DFT results

compound; symmetry; functional; remark; result
Li2Ca2US6; C2/m; r2SCAN shifted to the HSE06 gap; -; "refractive index n (λ → ∞) 2.30; ε_inf 5.30; real part of the complex refractive index at 589 nm 2.50; long-wavelength birefringence 0.087; birefringence at 589 nm 0.110; E_onset (direct absorption, α = 1/μm) 2.59 eV"
Ba2MnPt4Ga3; P-4m2; r2SCAN; -; total magnetic moment per atom 0.00 μ_B/atom
AcHgIO6; P312; r2SCAN; -; "average QTAIM atomic volume of Hg 19.1 Å^3; average QTAIM atomic volume of Ac 23.6 Å^3; average QTAIM atomic volume of I 8.4 Å^3; average QTAIM atomic volume of O 15.0 Å^3"
Rb2Au3; Immm; r2SCAN; metallic, and in good metals electrons carry most of the heat; "electron thermal conductivity k_e at 300 K (WF law) 40 W/(m K); B/G 2.32; longitudinal acoustic velocity 2.58 km/s; shear sound velocity 1.35 km/s; mean acoustic wave velocity 1.51 km/s; Debye temperature T_D 146 K; minimum lattice thermal conductivity 0.31 W/(m K)"